First-principles data

DFT (r2SCAN) gives C3Si (P-4m2) (remark: doubtful: the cell and its end members may not have kept one structure) an energy of mixing from C and Si in the Fd-3m structure of 382.4 meV/atom.

GFN1-xTB (tight binding) gives β-CSi an energy of mixing from C and Si in the Fd-3m structure of 27.55 meV/atom.